Within DFT (LDA), the (001) face of BaSe3 (barium triselenide) [Cmcm, no. 63] (5.8 Å slab) is found to have an ionization potential of 4.97 eV. Within HISS, the (010) face of Sc2S3 (scandium sesquisulfide) [Fddd, no. 70] (7.7 Å slab) is found to have an ionization potential of 6.41 eV. Within DFT-HSE06, the (11-20) face of ZnHfN2 [P3m1, no. 156] (4.8 Å slab) is found to have an ionization potential of 4.72 eV. The (111) face of K2PtCl6-type rubidium hafnium chloride (17.5 Å slab) was studied in DFT-HSE06, where its ionization potential equals 7.86 eV. Within DFT-PBEsol, the (100) face of SrAu2SnS4 [I222, no. 23] (16.2 Å slab) is found to have an ionization potential of 5.46 eV. The (010) face of MgCdZnSe3 [Imm2, no. 44] (4.2 Å slab) was studied in DFT-r2SCAN, where its ionization potential equals 6.17 eV. The (100) face of VBiO3 [Pnma, no. 62] (5.6 Å slab) was studied in DFT-HSE06 (remark: doubtful: this k-mesh is coarse for a metal), where its ionization potential equals 4.27 eV. A sheet of PtSe2 [R-3m] (2 layers) was studied in DFT-HSE06, where its ionization potential equals 5.66 eV. The (100) face of ordered InP0.8As0.2 [I-4, no. 82] (14.0 Å slab) was studied in DFT-HSE06, where its ionization potential equals 4.83 eV. Within DFT-PBEsol, the (110) surface of PbSn2S2Se [Cmc21] (5.7 Å film) is found to have an ionization potential of 4.92 eV. Within DFT-r2SCAN, the (010) face of BeGeN2 [Pna21, no. 33] (14.8 Å slab) is found to have an ionization potential of 6.26 eV. The (100) face of α-sodium monouranate (11.4 Å slab) was studied in r2SCAN+D3(BJ), where its ionization potential equals 5.99 eV. Within DFT-PBEsol, the (100) face of CsTl2NbTe4 [I-42m, no. 121] (12.3 Å slab) is found to have an ionization potential of 5.14 eV. Within DFT-r2SCAN, the (010) face of WSi3C4 [Cm, no. 8] (4.6 Å slab) is found to have an ionization potential of 4.96 eV. A 2D sheet of MgAl2Se4 was studied in HISS, where its ionization potential equals 5.82 eV. Within r2SCAN+D4, the (11-20) face of B8 aluminium phosphide (7.2 Å slab) is found to have an ionization potential of 5.97 eV.